Simulation summary

gaseous SiCl3(NMe2), name: trichloro(dimethylamino)silane / binary-encounter-Bethe (BEB) theory on Hartree-Fock orbitals with an ωB97M-V threshold (remark: not checked against measurements) / Maxwell-averaged electron ionisation rate coefficient ⟨σv⟩ at Te = 2 eV: 3.1e-16 m³/s / Maxwell-averaged electron ionisation rate coefficient ⟨σv⟩ at Te = 3 eV: 2.8e-15 m³/s / Maxwell-averaged electron ionisation rate coefficient ⟨σv⟩ at Te = 5 eV: 2.1e-14 m³/s / Maxwell-averaged electron ionisation rate coefficient ⟨σv⟩ at Te = 10 eV: 1.2e-13 m³/s
gaseous CrS3, name: chromium trisulfide / binary-encounter-Bethe (BEB) theory on Hartree-Fock orbitals with an ωB97M-V threshold (remark: not checked against measurements; its ionization threshold is unsure; Hartree-Fock's electronic state may differ from DFT's; spin-contaminated) / Maxwell-averaged electron ionisation rate coefficient ⟨σv⟩ at Te = 2 eV: 3.9e-16 m³/s / Maxwell-averaged electron ionisation rate coefficient ⟨σv⟩ at Te = 3 eV: 3.1e-15 m³/s / Maxwell-averaged electron ionisation rate coefficient ⟨σv⟩ at Te = 5 eV: 1.9e-14 m³/s / Maxwell-averaged electron ionisation rate coefficient ⟨σv⟩ at Te = 10 eV: 9.6e-14 m³/s
gaseous Ni(CO)3(CNMe), name: tricarbonyl(methyl isocyanide)nickel / binary-encounter-Bethe (BEB) theory on Hartree-Fock orbitals with an ωB97M-V threshold (remark: not checked against measurements; its ionization threshold is unsure; Hartree-Fock's electronic state may differ from DFT's) / Maxwell-averaged electron ionisation rate coefficient ⟨σv⟩ at Te = 2 eV: 3.3e-16 m³/s / Maxwell-averaged electron ionisation rate coefficient ⟨σv⟩ at Te = 3 eV: 2.2e-15 m³/s / Maxwell-averaged electron ionisation rate coefficient ⟨σv⟩ at Te = 5 eV: 1.4e-14 m³/s / Maxwell-averaged electron ionisation rate coefficient ⟨σv⟩ at Te = 10 eV: 8.5e-14 m³/s
gaseous HfF(NMe2), name: (dimethylamido)fluorohafnium / binary-encounter-Bethe (BEB) theory on Hartree-Fock orbitals with an ωB97M-V threshold (remark: not checked against measurements; Hartree-Fock's electronic state may differ from DFT's) / Maxwell-averaged electron ionisation rate coefficient ⟨σv⟩ at Te = 2 eV: 1.6e-15 m³/s / Maxwell-averaged electron ionisation rate coefficient ⟨σv⟩ at Te = 3 eV: 7.3e-15 m³/s / Maxwell-averaged electron ionisation rate coefficient ⟨σv⟩ at Te = 5 eV: 2.9e-14 m³/s / Maxwell-averaged electron ionisation rate coefficient ⟨σv⟩ at Te = 10 eV: 1.1e-13 m³/s
gaseous In(iPr)3, name: triisopropylindium / binary-encounter-Bethe (BEB) theory on Hartree-Fock orbitals with an ωB97M-V threshold (remark: not checked against measurements) / Maxwell-averaged electron ionisation rate coefficient ⟨σv⟩ at Te = 2 eV: 1.2e-15 m³/s / Maxwell-averaged electron ionisation rate coefficient ⟨σv⟩ at Te = 3 eV: 7.2e-15 m³/s / Maxwell-averaged electron ionisation rate coefficient ⟨σv⟩ at Te = 5 eV: 4.1e-14 m³/s / Maxwell-averaged electron ionisation rate coefficient ⟨σv⟩ at Te = 10 eV: 2e-13 m³/s
gaseous Ru(CO)4(SMe2), name: tetracarbonyl(dimethyl sulfide)ruthenium / binary-encounter-Bethe (BEB) theory on Hartree-Fock orbitals with an ωB97M-V threshold (remark: not checked against measurements; Hartree-Fock's electronic state may differ from DFT's) / Maxwell-averaged electron ionisation rate coefficient ⟨σv⟩ at Te = 2 eV: 7.9e-16 m³/s / Maxwell-averaged electron ionisation rate coefficient ⟨σv⟩ at Te = 3 eV: 4.9e-15 m³/s / Maxwell-averaged electron ionisation rate coefficient ⟨σv⟩ at Te = 5 eV: 2.8e-14 m³/s / Maxwell-averaged electron ionisation rate coefficient ⟨σv⟩ at Te = 10 eV: 1.5e-13 m³/s
gaseous SiMe3, name: trimethylsilyl radical / binary-encounter-Bethe (BEB) theory on Hartree-Fock orbitals with an ωB97M-V threshold (remark: not checked against measurements) / Maxwell-averaged electron ionisation rate coefficient ⟨σv⟩ at Te = 2 eV: 7e-16 m³/s / Maxwell-averaged electron ionisation rate coefficient ⟨σv⟩ at Te = 3 eV: 3.8e-15 m³/s / Maxwell-averaged electron ionisation rate coefficient ⟨σv⟩ at Te = 5 eV: 2e-14 m³/s / Maxwell-averaged electron ionisation rate coefficient ⟨σv⟩ at Te = 10 eV: 9.3e-14 m³/s
gaseous SnCl2Br2, name: dibromodichlorotin / binary-encounter-Bethe (BEB) theory on Hartree-Fock orbitals with an ωB97M-V threshold (remark: not checked against measurements) / Maxwell-averaged electron ionisation rate coefficient ⟨σv⟩ at Te = 2 eV: 2.6e-16 m³/s / Maxwell-averaged electron ionisation rate coefficient ⟨σv⟩ at Te = 3 eV: 2.8e-15 m³/s / Maxwell-averaged electron ionisation rate coefficient ⟨σv⟩ at Te = 5 eV: 2.1e-14 m³/s / Maxwell-averaged electron ionisation rate coefficient ⟨σv⟩ at Te = 10 eV: 1.2e-13 m³/s
gaseous Si(O)Me2, name: dimethyloxosilicon / binary-encounter-Bethe (BEB) theory on Hartree-Fock orbitals with an ωB97M-V threshold (remark: not checked against measurements) / Maxwell-averaged electron ionisation rate coefficient ⟨σv⟩ at Te = 2 eV: 1.7e-16 m³/s / Maxwell-averaged electron ionisation rate coefficient ⟨σv⟩ at Te = 3 eV: 1.5e-15 m³/s / Maxwell-averaged electron ionisation rate coefficient ⟨σv⟩ at Te = 5 eV: 1.1e-14 m³/s / Maxwell-averaged electron ionisation rate coefficient ⟨σv⟩ at Te = 10 eV: 6.3e-14 m³/s
gaseous FeCl2, name: iron dichloride / binary-encounter-Bethe (BEB) theory on Hartree-Fock orbitals with an ωB97M-V threshold (remark: not checked against measurements; Hartree-Fock's electronic state may differ from DFT's) / Maxwell-averaged electron ionisation rate coefficient ⟨σv⟩ at Te = 2 eV: 1.8e-16 m³/s / Maxwell-averaged electron ionisation rate coefficient ⟨σv⟩ at Te = 3 eV: 1.8e-15 m³/s / Maxwell-averaged electron ionisation rate coefficient ⟨σv⟩ at Te = 5 eV: 1.3e-14 m³/s / Maxwell-averaged electron ionisation rate coefficient ⟨σv⟩ at Te = 10 eV: 6.7e-14 m³/s
gaseous CCl2I2, name: dichlorodiiodomethane / binary-encounter-Bethe (BEB) theory on Hartree-Fock orbitals with an ωB97M-V threshold (remark: not checked against measurements) / Maxwell-averaged electron ionisation rate coefficient ⟨σv⟩ at Te = 2 eV: 6.5e-16 m³/s / Maxwell-averaged electron ionisation rate coefficient ⟨σv⟩ at Te = 3 eV: 5e-15 m³/s / Maxwell-averaged electron ionisation rate coefficient ⟨σv⟩ at Te = 5 eV: 3e-14 m³/s / Maxwell-averaged electron ionisation rate coefficient ⟨σv⟩ at Te = 10 eV: 1.4e-13 m³/s
gaseous AlCl3(SMe2), name: trichloro(dimethyl sulfide)aluminium / binary-encounter-Bethe (BEB) theory on Hartree-Fock orbitals with an ωB97M-V threshold (remark: not checked against measurements) / Maxwell-averaged electron ionisation rate coefficient ⟨σv⟩ at Te = 2 eV: 3.2e-16 m³/s / Maxwell-averaged electron ionisation rate coefficient ⟨σv⟩ at Te = 3 eV: 3.2e-15 m³/s / Maxwell-averaged electron ionisation rate coefficient ⟨σv⟩ at Te = 5 eV: 2.4e-14 m³/s / Maxwell-averaged electron ionisation rate coefficient ⟨σv⟩ at Te = 10 eV: 1.4e-13 m³/s
gaseous SbHF, name: fluorohydridoantimony / binary-encounter-Bethe (BEB) theory on Hartree-Fock orbitals with an ωB97M-V threshold (remark: not checked against measurements) / Maxwell-averaged electron ionisation rate coefficient ⟨σv⟩ at Te = 2 eV: 2.8e-16 m³/s / Maxwell-averaged electron ionisation rate coefficient ⟨σv⟩ at Te = 3 eV: 1.8e-15 m³/s / Maxwell-averaged electron ionisation rate coefficient ⟨σv⟩ at Te = 5 eV: 9.8e-15 m³/s / Maxwell-averaged electron ionisation rate coefficient ⟨σv⟩ at Te = 10 eV: 4.4e-14 m³/s
gaseous CrH2, name: chromium dihydride / binary-encounter-Bethe (BEB) theory on Hartree-Fock orbitals with an ωB97M-V threshold (remark: not checked against measurements; its ionization threshold is unsure; Hartree-Fock's electronic state may differ from DFT's) / Maxwell-averaged electron ionisation rate coefficient ⟨σv⟩ at Te = 2 eV: 4e-16 m³/s / Maxwell-averaged electron ionisation rate coefficient ⟨σv⟩ at Te = 3 eV: 2.5e-15 m³/s / Maxwell-averaged electron ionisation rate coefficient ⟨σv⟩ at Te = 5 eV: 1.2e-14 m³/s / Maxwell-averaged electron ionisation rate coefficient ⟨σv⟩ at Te = 10 eV: 5e-14 m³/s
gaseous Si(OtBu)3, name: tris(tert-butoxo)silicon / binary-encounter-Bethe (BEB) theory on Hartree-Fock orbitals with an ωB97M-V threshold (remark: not checked against measurements) / Maxwell-averaged electron ionisation rate coefficient ⟨σv⟩ at Te = 2 eV: 8.1e-16 m³/s / Maxwell-averaged electron ionisation rate coefficient ⟨σv⟩ at Te = 3 eV: 5.8e-15 m³/s / Maxwell-averaged electron ionisation rate coefficient ⟨σv⟩ at Te = 5 eV: 4e-14 m³/s / Maxwell-averaged electron ionisation rate coefficient ⟨σv⟩ at Te = 10 eV: 2.3e-13 m³/s
gaseous NbO2F, name: fluorodioxoniobium / binary-encounter-Bethe (BEB) theory on Hartree-Fock orbitals with an ωB97M-V threshold (remark: not checked against measurements; Hartree-Fock's electronic state may differ from DFT's) / Maxwell-averaged electron ionisation rate coefficient ⟨σv⟩ at Te = 2 eV: 6.5e-17 m³/s / Maxwell-averaged electron ionisation rate coefficient ⟨σv⟩ at Te = 3 eV: 7.3e-16 m³/s / Maxwell-averaged electron ionisation rate coefficient ⟨σv⟩ at Te = 5 eV: 6.2e-15 m³/s / Maxwell-averaged electron ionisation rate coefficient ⟨σv⟩ at Te = 10 eV: 3.9e-14 m³/s